{"compound": "TiGeAs", "space_group": "P4/nmm", "system": "(111) surface", "method": "DFT (r2SCAN)", "E_surf [J m-2]": 1.07}
{"compound": "BaPtAl3", "space_group": "I4mm, tetragonal", "system": "(001) surface plane", "method": "DFT (r2SCAN)", "E_surf [J m-2]": 0.99}
{"compound": "BaCa2H5F", "space_group": "P-62m", "system": "(10-13) surface", "method": "DFT (r2SCAN)", "E_surf [J m-2]": 0.50}
{"compound": "β-strontium carbodiimide", "system": "(01-12) surface plane", "method": "r²SCAN+rVV10", "E_surf [J m-2]": 0.51}
{"compound": "ReCo", "space_group": "P-6m2, hexagonal", "system": "(10-11) surface plane", "method": "DFT (r2SCAN)", "E_surf [J m-2]": 3.08}
{"compound": "pyrochlore cadmium pyroantimonate", "system": "(111) surface plane", "method": "DFT (r2SCAN)", "remark": "may be polar", "E_surf [J m-2]": 1.60}
{"compound": "Al7As5S3", "space_group": "Pmc21, orthorhombic", "system": "(110) surface plane", "method": "r²SCAN+rVV10", "E_surf [J m-2]": 0.75}
{"compound": "GdAg12Cd11Ga12AsTe35", "space_group": "Cm, monoclinic", "system": "(110) surface plane", "method": "r²SCAN+rVV10", "E_surf [J m-2]": 0.46}
{"compound": "RhSbSe", "space_group": "P213, cubic", "system": "(210) surface plane", "method": "DFT (r2SCAN)", "E_surf [J m-2]": 1.24}
{"compound": "Bi2AsS2", "space_group": "C2/m, monoclinic", "system": "(20-1) surface plane", "method": "r²SCAN+rVV10", "E_surf [J m-2]": 0.33}
{"compound": "Pt3Au3Zn2Al4", "space_group": "P-3m1, trigonal", "system": "(0001) surface plane", "method": "DFT (r2SCAN)", "E_surf [J m-2]": 1.09}
{"compound": "Y17Fe6SbO36", "space_group": "P1, triclinic", "system": "(010) surface plane", "method": "DFT (r2SCAN)", "E_surf [J m-2]": 0.96}